Computed values

compound & space group & case & method & remark & result \\
\hline
tetragonal NbIr$_4$Al$_5$ intermetallic & P4/mmm & (110) surface, 6.3 Å film & r2SCAN meta-GGA & - & DOS near E$_F$ (about ±0.2 eV) 0.602 states/eV per atom \\
trigonal Ru$_3$Ir$_2$Ni intermetallic & P3m1 & (11-20) surface, 8.1 Å film & HSE06 hybrid DFT & - & DOS near E$_F$ (about ±0.2 eV) 0.842 states/eV per atom \\
rhombohedral LaNiCuGa intermetallic & R3m & (11-20) surface, 4.2 Å film & r2SCAN+rVV10 & - & DOS near E$_F$ (about ±0.2 eV) 0.968 states/eV per atom \\
Ti5Pd & P4/mmm & - & DFT (PBEsol) & - & DOS near E$_F$ (about ±0.2 eV) 1.264 states/eV per atom; G$_{Hill}$ 46.54 GPa; polycrystalline Young's modulus (Hill) 124.8 GPa; C$_{11}$ 211.6 GPa; C$_{12}$ 63.12 GPa; C$_{13}$ 117.1 GPa \\
tetragonal ZrPd$_2$Ag intermetallic & P4/mmm & (110) surface, 4.8 Å film & v2-sregTM & - & DOS near E$_F$ (about ±0.2 eV) 0.408 states/eV per atom \\
monoclinic manganese nickel germanide (MnNi$_4$Ge) & C2/m & (100) surface, 15.0 Å film & r2SCAN+rVV10 & - & DOS near E$_F$ (about ±0.2 eV) 0.715 states/eV per atom; near-E$_F$ spin polarization -34.26 %; maximum site-projected spin moment 3.597 Bohr magnetons \\
Co2PtNi2 & - & (110) film, about 7 Å thick (on the ordered crystal's own axes), with Mn for the outermost Pt & HSE06 hybrid DFT & doubtful: the cells may be in different spin or electronic states, so their differences needn't come from the stated change & DOS near E$_F$ (about ±0.2 eV) 0.223 states/eV per atom; near-E$_F$ spin polarization -4.61 %; maximum site-projected spin moment 4.358 Bohr magnetons \\
TaNb3Ru4 & P4/mmm & - & DFT (PBEsol) & - & DOS near E$_F$ (about ±0.2 eV) 0.914 states/eV per atom; G$_{Hill}$ 79.41 GPa; polycrystalline Young's modulus (Hill) 215.4 GPa; C$_{11}$ 404.8 GPa; C$_{12}$ 156.0 GPa; C$_{13}$ 196.8 GPa \\
orthorhombic TiTe (titanium monotelluride) & Pnma & - & MGGAC & - & DOS near E$_F$ (about ±0.2 eV) 0.651 states/eV per atom \\
monoclinic MgAu$_3$Zn$_4$ intermetallic & C2/m & (010) surface, 3.6 Å film & HSE06 hybrid DFT & doubtful & DOS near E$_F$ (about ±0.2 eV) 0.285 states/eV per atom \\
trigonal Ir$_7$Rh$_2$ intermetallic & P-31m & (0001) surface, 13.2 Å film & HSE06 hybrid DFT & - & DOS near E$_F$ (about ±0.2 eV) 0.769 states/eV per atom \\
tetragonal Ti$_3$Pd$_4$ intermetallic & I4/mmm & (101) surface, 9.6 Å film & HSE06 hybrid DFT & - & DOS near E$_F$ (about ±0.2 eV) 0.449 states/eV per atom \\
trigonal tantalum tungsten nitride (TaWN) & P3m1 & - & DFT (PBEsol) & - & DOS near E$_F$ (about ±0.2 eV) 0.577 states/eV per atom; ⟨v$_F$⟩ 6.297 10⁵ m/s; G$_{Hill}$ 102.8 GPa; polycrystalline Young's modulus (Hill) 278.3 GPa; C$_{11}$ 443.6 GPa; C$_{12}$ 191.7 GPa \\
rhombohedral Ru$_2$Co$_5$ intermetallic & R-3m & (0001) surface, 14.2 Å film & AM05 & - & DOS near E$_F$ (about ±0.2 eV) 1.548 states/eV per atom; near-E$_F$ spin polarization -35.61 %; maximum site-projected spin moment 1.678 Bohr magnetons \\
rhombohedral Pd$_4$Ag intermetallic & R-3m & - & DFT (PBEsol) & - & DOS near E$_F$ (about ±0.2 eV) 1.627 states/eV per atom \\
TaCuZn$_2$ intermetallic & - & slab cut parallel to the (110) plane, about 8 Å thick & DFT (PBEsol) & - & DOS near E$_F$ (about ±0.2 eV) 0.450 states/eV per atom \\
orthorhombic Mn$_6$Co$_5$Ga intermetallic & Cmmm & (010) surface, 12.0 Å film & r2SCAN meta-GGA & - & DOS near E$_F$ (about ±0.2 eV) 0.580 states/eV per atom; near-E$_F$ spin polarization -23.03 %; maximum site-projected spin moment 3.838 Bohr magnetons \\
monoclinic NbWS$_2$Te$_2$ & Cm & two-dimensional (2D) nanosheet, 1 layer & r2SCAN+D3(BJ) & - & DOS near E$_F$ (about ±0.2 eV) 0.601 states/eV per atom \\
tetragonal CoNi$_4$ intermetallic & I4/m & - & DFT (PBEsol) & - & DOS near E$_F$ (about ±0.2 eV) 1.313 states/eV per atom; near-E$_F$ spin polarization -73.82 %; maximum site-projected spin moment 1.746 Bohr magnetons \\
Ca4Al2N & - & (110) film, about 8 Å thick (on the ordered crystal's own axes), with Sr for the outermost Ca & DFT (PBEsol) & - & DOS near E$_F$ (about ±0.2 eV) 0.482 states/eV per atom \\
trigonal Ba$_2$MgSn$_6$ intermetallic & P-3m1 & - & v2-sregTM & doubtful & DOS near E$_F$ (about ±0.2 eV) 0.447 states/eV per atom \\
MgTi2Ga2 & P4/mbm & (100) surface, 3.5 Å film & r2SCAN meta-GGA & - & DOS near E$_F$ (about ±0.2 eV) 1.355 states/eV per atom \\
orthorhombic NbW$_2$Mo$_4$ intermetallic & Fmmm & (110) surface, 6.4 Å film & r2SCAN meta-GGA & - & DOS near E$_F$ (about ±0.2 eV) 0.860 states/eV per atom \\
rhombohedral Sc$_4$Co$_2$Au intermetallic & R-3m & (0001) surface, 7.1 Å film & r2SCAN meta-GGA & - & DOS near E$_F$ (about ±0.2 eV) 0.776 states/eV per atom \\